First-principles data

ωB97X-D3(BJ) run on gas-phase TS for protolytic formation of TaBrI₄ from TaI₅ and HBr with release of HI, singlet path finished: distance between the Ta and I atoms of the bond being broken = 2.91 Å, Mayer bond order of the scissile tantalum–iodine bond = 0.66, distance between the H and Br atoms of the bond being broken = 1.74 Å, Mayer bond order of the scissile hydrogen–bromine bond = 0.39, r(Ta–Br) for the bond being formed = 2.71 Å, forming-bond Ta-Br Mayer BO = 0.65
ωB97X-D3(BJ) run on the gas-phase protolysis TaFI4 + HF → TaF2I3 + HI finished: first reactant's reacting Ta–I bond length = 2.65 Å, Mayer bond order (MBO) of the reactive Ta–I bond in the first reactant = 1.26, net charge on the Ta atom in reactant 1 by Hirshfeld partitioning = 0.44 e, H–F bond length (reacting bond, second reactant) = 0.93 Å, Mayer bond order of the reacting H-F bond in the second reactant = 0.97